Computed values

We ran r2SCAN on PdCoSc2C [P4/mmm] and found that its colour CIELAB (L*) is 73, its colour CIELAB (a*) is -2, its colour CIELAB (b*) is 2 and its colour CIELAB (C*) is 3.
When WLiNaS4 [Cmcm] is calculated with r2SCAN+rVV10 shifted to the HSE06 gap, the refractive index at long wavelengths is 2.31, the electronic permittivity is 5.33, the refractive index at 589 nm is 2.53, the birefringence at long wavelengths is 0.048, the birefringence at 589 nm is 0.070 and the onset of direct absorption at 1 per μm is 2.70 eV.